First-principles data

Formula	Space group	Method	Result
UAs	R-3m, No. 166	r2SCAN meta-GGA	unscreened intraband plasma energy 2.70 eV; unscreened plasma energy (minimum over polarisation directions) 2.53 eV; lowest volume plasmon energy Ep 12.30 eV; αs (opaque sample) 61 %; daylight transmittance of a 10 nm film 45 %; width of the hyperbolic region 0.00 eV
GaAuY2	P4/mmm, No. 123	r2SCAN meta-GGA	unscreened intraband plasma energy 4.42 eV; lowest volume plasmon energy Ep 12.61 eV; Q_LSP (−ε′/ε″) at 633 nm 0.27; αs (opaque sample) 42 %; daylight transmittance of a 10 nm film 26 %; width of the hyperbolic region 0.00 eV
Sr2Pt2Sn	Immm	r2SCAN meta-GGA	unscreened intraband plasma energy 4.09 eV; unscreened plasma energy (minimum over polarisation directions) 1.39 eV; lowest volume plasmon energy Ep 11.28 eV; Q_LSP (−ε′/ε″) at 633 nm 0.15; αs (opaque sample) 45 %; daylight transmittance of a 10 nm film 41 %
GaIrY2	P21/m, No. 11	r2SCAN meta-GGA	unscreened intraband plasma energy 3.25 eV; unscreened plasma energy (minimum over polarisation directions) 2.48 eV; lowest volume plasmon energy Ep 13.97 eV; Q_LSP (−ε′/ε″) at 633 nm 0.21; αs (opaque sample) 41 %; daylight transmittance of a 10 nm film 32 %
Sn2Au8Mg	Immm, No. 71	r2SCAN meta-GGA	unscreened intraband plasma energy 5.67 eV; unscreened plasma energy (minimum over polarisation directions) 5.24 eV; Q_LSP (−ε′/ε″) at 633 nm 1.2; αs (opaque sample) 23 %; daylight transmittance of a 10 nm film 27 %; width of the hyperbolic region 0.00 eV
Al2AuNi	P4/mmm, No. 123	r2SCAN meta-GGA	unscreened intraband plasma energy 7.09 eV; unscreened plasma energy (minimum over polarisation directions) 6.90 eV; lowest volume plasmon energy Ep 17.30 eV; Q_LSP (−ε′/ε″) at 633 nm 0.39; αs (opaque sample) 33 %; daylight transmittance of a 10 nm film 20 %
IrCuZn2	P4/mmm	r2SCAN meta-GGA	unscreened intraband plasma energy 5.55 eV; unscreened plasma energy (minimum over polarisation directions) 5.03 eV; lowest volume plasmon energy Ep 15.41 eV; Q_LSP (−ε′/ε″) at 633 nm 0.02; αs (opaque sample) 40 %; daylight transmittance of a 10 nm film 30 %
Zn2Cu5Rh	Pbam, No. 55	r2SCAN meta-GGA	unscreened intraband plasma energy 4.84 eV; unscreened plasma energy (minimum over polarisation directions) 4.08 eV; lowest volume plasmon energy Ep 10.86 eV; Q_LSP (−ε′/ε″) at 633 nm 0.32; αs (opaque sample) 31 %; daylight transmittance of a 10 nm film 21 %
Pt2Y3Si4	C2/m, No. 12	r2SCAN meta-GGA	unscreened intraband plasma energy 3.26 eV; unscreened plasma energy (minimum over polarisation directions) 2.51 eV; lowest volume plasmon energy Ep 16.08 eV; Q_LSP (−ε′/ε″) at 633 nm 0.18; αs (opaque sample) 48 %; daylight transmittance of a 10 nm film 39 %
ZnAu5Sc6	Cmmm, No. 65	r2SCAN meta-GGA	unscreened intraband plasma energy 3.69 eV; unscreened plasma energy (minimum over polarisation directions) 3.31 eV; lowest volume plasmon energy Ep 12.29 eV; Q_LSP (−ε′/ε″) at 633 nm 0.32; αs (opaque sample) 43 %; daylight transmittance of a 10 nm film 50 %
RuFe2Cr	P4/mmm, No. 123	r2SCAN meta-GGA	unscreened intraband plasma energy 5.21 eV; lowest volume plasmon energy Ep 21.13 eV; αs (opaque sample) 37 %; daylight transmittance of a 10 nm film 12 %; width of the hyperbolic region 0.00 eV; average interband contribution to Im(ε) in the 800–2500 nm range 31
Au6Ca2Ge	Fm-3m, No. 225	r2SCAN meta-GGA	unscreened intraband plasma energy 6.32 eV; lowest volume plasmon energy Ep 10.61 eV; Q_LSP (−ε′/ε″) at 633 nm 0.49; αs (opaque sample) 25 %; daylight transmittance of a 10 nm film 27 %; average interband contribution to Im(ε) in the 800–2500 nm range 29